DFT results

1. GaCrF3 (space group P-1): r2SCAN+U+rVV10 θCW -1110 K
2. Th3P2N2 (space group R-3m): r2SCAN meta-GGA minimum Th–N interatomic distance 2.36 angstrom, minimum Th–P interatomic distance 2.88 angstrom
3. SrLaIrO6 (space group P-31c): r2SCAN meta-GGA Sr 4d contribution to N(EF) in states per eV per Sr atom 0.059, La 5d contribution to N(EF) in states per eV per La atom 0.064, La 4f contribution to N(EF) in states per eV per La atom 0.037, Ir 5d contribution to N(EF) in states per eV per Ir atom 1.37, O 2p contribution to N(EF) in states per eV per O atom 0.42
4. BaCuP (space group Cmcm): HSE06 hybrid DFT theoretical band gap 0.39 eV
5. Sr3VO6 (space group Cmc21): r2SCAN meta-GGA electron effective mass along the c axis 2.5 m0
6. Rb3SrIn3I8 (space group R-3m): r2SCAN+rVV10 formation energy per atom -1.24 eV atom⁻¹
7. Cs3Bi(PO4)2 (space group P-3m1): r2SCAN meta-GGA average partial charge on cesium by Bader partitioning 0.88 e, average partial charge on bismuth by Bader partitioning 2.19 e, average partial charge on phosphorus by Bader partitioning 3.84 e, average partial charge on oxygen by Bader partitioning -1.56 e
8. CoNi2Sn4 (space group C2/m): r2SCAN meta-GGA atomic volume 17.6 A^3/atom